Calculated properties

PtTe2 in P-3m1; optB88-vdW; B_0: 48 GPa